First-principles data

crystal & case & theory & remark & ¹⁷O NMR quadrupolar coupling parameter C_Q [MHz] \\
\hline
underdense amorphous InGaZnO$_{4}$ of density 4.75 g/cm³ & O atom (bonded to 1 In and 2 Ga; 2.64 Å from the defect) at an O vacancy holding one H (charge -1; as H on metal; the missing O was bonded to 2 In and 1 Ga; nearest metals Ga at 1.6 Å, In at 2.3 Å, Ga at 3.3 Å, In at 3.6 Å and In at 3.7 Å) & HSE06 on r2SCAN geometries & such values missed their lab check; a learned potential made the glass; metals trap two of the electrons, and in HSE06 such forms are almost never as stable as charge +1 & 5.61 \\
amorphous In-Ga oxide (In:Ga = 2:1) & O atom (bonded to 2 In and 1 Ga; 3.06 Å from the defect) at interstitial H (charge -1; as H on metal; nearest metals In at 1.9 Å, In at 2.0 Å, In at 2.4 Å, Ga at 2.7 Å and Ga at 3.2 Å) & LAK on r2SCAN geometries & such values missed their lab check; a learned potential made the glass; usually not the lowest form at this charge & 4.71 \\